DFT results

- CoSi in P213, freestanding NW (wire axis ∥ [100], D = 1.08 nm), 38 atoms per unit cell, composition Co19Si19: r2SCAN meta-GGA (remark: magnetic here, unlike the bulk, perhaps spuriously; functionals differ widely on its moments) N(EF) 0.226 states/(eV atom)
- tungsten–mercury neutral-atom pair in isolation, lowest-energy spin-unrestricted solution found: scalar-relativistic r²SCAN (remark: spin-contaminated, so the true ground state's may differ) number of unpaired electrons (nα − nβ) at r = 0.7 Å 2, number of unpaired electrons (nα − nβ) at r = 1.8 Å 4
- Cl-terminated Si0.5Ge0.5(100)-(2×1) surface with one Cl per dimer atom, etch step Cl2(g) → 2 Cl (together on the site's own Si), with the surface's Ge-Si (the named bond) and Si-Cl parted (the first reaction of Cl2 near the Si-Ge back bond of (*Ge)(*Si)SiCl2; once the site has reacted with 1 Cl2), lateral cell area of 1.22 nm²: RPBE//r²SCAN+rVV10 (remark: r2SCAN+rVV10 missed its lab check on barriers; a higher saddle may lie on the way; another bond may react more easily; includes the strain of a crowded layer; one random arrangement of the alloy) barrier height measured from the adsorbed state 1.24 eV, TS energy relative to separated reactants 1.38 eV, activation energy of the reverse reaction 2.02 eV, overall activation barrier (maximum energy increase from any state to a subsequent one) 1.38 eV
- wurtzite-structure GaN with 33.3% of its cation sites occupied by Y, single-domain (0001) epitaxial film, -2% biaxial strain, alloy modeled by one Ga32Y16N48 SQS: r2SCAN meta-GGA (remark: not checked against measurements) stiffness coefficient C11 238 GPa, stiffness coefficient C12 130 GPa, stiffness coefficient C13 122 GPa, stiffness coefficient C33 243 GPa, stiffness coefficient C44 49 GPa